Computed values

formula	symmetry	system	theory	N(E) within ~0.2 eV of E_F [states/eV per atom]	⟨v_F⟩ [10⁵ m/s]
cubic SnPdPtMg	F-43m	lattice parameters set to MgPtPdAl values	DFT-LDA	0.314	10.28
cubic AlZnCuPd	F-43m	-	r2SCAN meta-GGA	0.260	12.23